Computed values

PBEsol on HSE06 geometries predicts that a substitutional sulfur impurity at the oxygen site in InGaZnO4 (P2/m) (Ga and Zn ordered in rows, charge +3, spin 1/2, on the O site with 3 In and 1 Zn at a mean 2.12 Å, about C1 symmetry, nucleus: Zn with 3 O at 1.85 to 1.99 Å and 1 S at 2.37 Å, 2.37 Å from the atom with the most spin) (remark: this charge is never the stable one; the sign means little, as η is near 1) has a ⁶⁷Zn quadrupolar coupling constant CQ of 39.7 MHz.
RPBE//rev-vdW-DF2 gives SiCl3I* → SiCl3* + I* on the Si-terminated Mo3Si(110) surface (remark: not checked against measurements; an adsorbed state has a lower form, perhaps behind a barrier) a ΔrE for separately adsorbed species of -1.18 eV.
transition-state theory on rev-vdW-DF2//r2SCAN+rVV10 predicts that the reaction O-H* + HfCl4 → O-HfCl3* + HCl at a full inhibitor layer of trimethoxy(propyl)silane (bound by Si(nPr)(OMe)3 + H* → SiC5H13O2* + CH4O; 2.8 per nm²) on amorphous SiO2 surface bearing 4.1 OH groups per nm² (1.45 nm² supercell, gas pressure 10 Pa) (remark: not checked against measurements; one patch of a glass that a learned potential made; the separated products may be too high; the slab has a lower form; with estimated vibrations) has an EA (Arrhenius) for volatile product desorption at 250 °C of 0.51 eV and a log10[k_des(product) (s⁻¹)] at 250 °C of 10.7.
transition-state theory on rev-vdW-DF2//r2SCAN+rVV10 predicts that the reaction Mo(C6H6)2 → C12H11Mo* + H* (by C-H scission) at a full inhibitor layer of aniline (bound by aniline → C6H6N* + ½ H2; 2.6 per nm²), less one molecule per cell, on bare Mo(110) (1.54 nm² cell, gas at 10 Pa) (remark: not checked against measurements; a structure isn't fully relaxed; with estimated vibrations) has a log10 γ (γ = reaction probability per collision) at 250 °C of 0.0.
transition-state theory on HSE06-D3(BJ)//r2SCAN+rVV10 predicts that the reaction Ru(PhEt)(Et-chd) → Ru(PhEt)* + Et-chd (Ru(PhEt)(Et-chd) = (1-ethyl-1,4-cyclohexadiene)(ethylbenzene)ruthenium) at a full inhibitor layer of acetic acid (bound by AcOH + NH2* → C2H3O2* + NH3; 4.3 per nm²) on non-crystalline Si3N4 with 4.3 surface NH2 and 4.3 surface NH per square nanometer (1.16 nm² supercell, gas pressure 10 Pa) (remark: not checked against measurements; a spectator ligand has slipped on or left its metal; crowded by its periodic images; from a constrained structure, not a true saddle; its edge-sharing tetrahedra may be unusually reactive; one patch of a glass that a learned potential made; the products lie above the transition state; the separated products may be too high; the slab has a lower form; with estimated vibrations) has a log10 of the site-normalized net reaction rate in s⁻¹ at 150 °C, with competing channels neglected of -21.2, a log10 of the site-normalized net reaction rate in s⁻¹ at 250 °C, with competing channels neglected of -17.0 and a log10 of the site-normalized net reaction rate in s⁻¹ at 350 °C, with competing channels neglected of -14.2.
HSE06 on r2SCAN+rVV10 geometries gives (Ca, Si) co-doped layered hexagonal GaN with 4.17% Ca and 4.17% Si on the cation sites, layers held flat (cell and ions relaxed to zero stress, single Ga44Ca2Si2N48 SQS cell) (remark: not checked against measurements) an energy relative to the wurtzite phase of 474.8 meV per formula unit.
r2SCAN+rVV10 gives the reaction SiH4(g) → SiH3* + H* (dissociative adsorption; SiH3 goes to the C atom and H to the Si atom) at an atom of a step's edge and a top atom bonded to it (bare Si and bare C) on otherwise H-covered 4H-SiC(000-1) with bilayer steps (2.62 nm² cell) a q_Bader of the reacting C atom at the TS of -2.79 e and a q_Bader of the reacting H atom at the TS of -0.77 e.
HSE06-D3(BJ)//r2SCAN+rVV10 gives the reaction GeH4(g) → GeH3* + H* (dissociative adsorption; GeH3 goes to the Sn atom and H to the Ge atom) at neighbouring atoms of two dimers in one row (bare Ge and bare Sn) on clean Ge(001)-2x1 (2.56 nm² slab cell) (remark: not checked against measurements) an adsorption energy prior to reaction, negative for binding of -0.50 eV and an energy change on going from the separated reactants to the product of -1.17 eV.
RPBE-D3//r2SCAN+rVV10 predicts that isobutene adsorbed on hydroxylated α-Al2O3(0001), with 15.3 bridging OH per nm² (coverage 0.73 per nm², intact) (remark: not checked against measurements) has an adsorption energy (negative if bound) of -0.55 eV.
harmonic transition-state theory on optB88-vdW//rev-vdW-DF2 gives the formation of cyclo[CCHCHCHCHCH]* and OH* from C6H6* and O* on the (10-15) surface of ruthenium (remark: the same calculation in rev-vdW-DF2 missed its lab check on barriers) a log10 of the forward rate coefficient in s⁻¹ per surface site at 200 °C, for unit coverages of the reactants of -2.1, a log10 of the forward rate coefficient in s⁻¹ per surface site at 300 °C, for unit coverages of the reactants of 0.5, a log10 of the forward rate coefficient in s⁻¹ per surface site at 400 °C, for unit coverages of the reactants of 2.3 and a log10 of the reverse reaction rate per site in s⁻¹ at unit coverages and 300 °C of 2.4.
DD-r2SCAN gives a substitutional lithium impurity at the zinc site in wurtzite ZnO (ground-state configuration in each charge state) (remark: not checked against measurements) a V_rel (q = 0) of -3.8 Å³.
ωB97M-V//ωB97X-D3(BJ) gives the breakup of a free Al(SiH3) molecule into atomic aluminum and SiH3⁻ on electron capture (remark: not checked against measurements) a thermodynamic energy threshold E_thr at 0 K of 1.02 eV.
LAK on r2SCAN geometries gives a Ga atom (bonded to 5 O; 2.52 Å from the defect) at interstitial H (charge +1; as a hydroxyl; nearest metals Zn at 2.4 Å, In at 2.5 Å, Ga at 2.5 Å, Ga at 2.5 Å and Zn at 2.6 Å) in non-crystalline In–Ga–Zn oxide with [In]:[Ga]:[Zn] = 2:1:2 (remark: such values missed their lab check; a learned potential made the glass) a NQCC C_Q for Ga-71 of 11.7 MHz.
r2SCAN+rVV10 gives the reaction GaCl3(g) + H* → GaCl2* + HCl(g) (exchange with a surface group; the molecule's Cl atom bonds to the surface group's H atom, and the rest of the molecule stays on the surface) at a surface Al atom on H-covered AlN(0001) (H on three top atoms in four, 1.00 nm² cell) (remark: not checked against measurements) an adsorption energy prior to reaction, negative for binding of -2.17 eV.
rev-vdW-DF2 predicts that the dissociation of adsorbed CH3CH2CH2CH into adsorbed CH3CH2CH2C and H on Co(0001) (remark: this method missed its lab check) has an ETS − EIS, with the adsorbed reactant as initial state of 0.09 eV.
r2SCAN + dilute-defect thermodynamics gives Si vacancy in TiSi2 (Cmcm) (the 4c Si site whose nearest neighbor is Si at 2.51 Å) (remark: not checked against measurements) an effective energy of formation of the defect at low temperature, stoichiometric crystal of 1.19 eV.
r2SCAN + T-matrix and Boltzmann transport predicts that a substitutional molybdenum impurity at the boron site in cubic BP (charge state +1, 2 unpaired electrons, free-carrier scattering neglected) (remark: this method missed its lab check on dopants that give free carriers; leaves out scattering by the defect's spin or reorientation) has a lattice thermal conductivity κL (300 K, 1e17 defects/cm³) of 467 W m⁻¹ K⁻¹, a phononic thermal conductivity at 300 K with 1 × 10¹⁸ defects per cubic centimeter of 433 W m⁻¹ K⁻¹, a lattice thermal conductivity κl (300 K, 1e19 defects/cm³) of 310 W m⁻¹ K⁻¹ and a κL at 300 K with 1 × 10²⁰ defects/cm³ of 127 W m⁻¹ K⁻¹.
PBEsol on r2SCAN geometries predicts that the recoil ejection of Hf from the surface of fluorinated monoclinic HfO2(001), with 7.6 bridging F per nm² (kick along the outward normal to the Hf atom, which has 4 Hf-O and 2 Hf-F bonds to the surface and lies 1.13 Å below the highest atom, 1.06 nm² cell at 0 K) (remark: not checked against measurements) has a single-point removal energy of neutral Hf with no geometry optimization of 25.34 eV.
r2SCAN meta-GGA predicts that the L12 Al3Sc(111) / about 10 Å of melt-quenched TaN / L12 Al3Sc(111) junction (mean of 3 small samples, listed from the bottom up, close-packed rows parallel, the two leads twinned) (remark: this method missed its lab check; a learned potential made the glass; the film has reacted with the leads) has a lowest unrelaxed work of separation among the cuts of 2.50 J/m² and a relaxed work of separation at the weakest rigid cut of 2.27 J/m².
r2SCAN with HSE06 band edges + a polaron self-interaction correction predicts that Ge on Ti's site in tetragonal BaTiO3 (P4mm) (remark: the perfect host is probably unstable at 0 K; such peaks were too low in GaN) has a vertical emission energy for radiative electron capture by the +1 state of 1.86 eV.
r2SCAN-D4//ωB97X-D3(BJ) gives the reaction SiFBr2(g) + e⁻ → SiBr2⁺(g) + F⁻(g) + e⁻ (remark: not checked against measurements) a thermodynamic energy threshold E_thr at 0 K of 10.58 eV.
LAK on r2SCAN geometries predicts that an O atom (bonded to 4 In; 3.70 Å from the defect) at interstitial H (charge -1; as H on metal; nearest metals In at 2.0 Å, In at 2.0 Å, Zn at 2.4 Å, Zn at 2.8 Å and In at 3.6 Å) in amorphous In-Ga-Zn oxide (In:Ga:Zn = 5:1:3) (remark: such values missed their lab check; a learned potential made the glass; usually not the lowest form at this charge) has a NQCC C_Q for ¹⁷O of 2.44 MHz.
harmonic transition-state theory on rev-vdW-DF2 gives the reaction Me-amd* + H2O2* → HMe-amd* + OOH* on Rh(111) (HMe-amd: N,N'-dimethylacetamidine, Me-amd: N,N'-dimethylacetamidinate) (remark: this method missed its lab check on barriers; a bond is so stretched that an adsorbate may be little more than its pieces; further bonds break past the saddle) a log10 of the reverse reaction rate per site in s⁻¹ at unit coverages and 300 °C of 11.8.
RPBE//rev-vdW-DF2 predicts that the cleavage of surface-bound PO into adsorbed O and P atoms on the Al-terminated (110) facet of γ-TiAl (remark: not checked against measurements) has a ΔrE for separately adsorbed species of -1.94 eV.